Computed values

| crystal | system | method | remark | log10 of the prefactor of the reaction from the adsorbed state in s⁻¹ (250 °C) | log10 of the rate constant of the reaction from the adsorbed state in s⁻¹ (250 °C) |
|---|---|---|---|---|---|
| clean Ru(0001) | reaction [C6H6N]* + Ru(dmbd)(CO)3 → [C6H6N]Ru(dmbd)(CO)2* + CO (Ru(dmbd)(CO)3 = tricarbonyl(2,3-dimethylbutadiene)ruthenium) at a full inhibitor layer of aniline (bound by aniline → C6H6N* + ½ H2; 1.9 per nm²), in-plane cell area 1.57 nm², pressure of the gas 10 Pa | transition-state theory on r2SCAN+rVV10 | not checked against measurements; from a constrained structure, not a true saddle; with estimated vibrations | 11.7 | 7.3 |